First-principles data

When Lu substituting for Hf (Lu_Hf) in HfTiTe4 [P2/m] (sublattice concentration 1/4) is calculated with r²SCAN+D3(BJ), the DOS near E_F (about ±0.4 eV) is 0.278 states/eV per atom.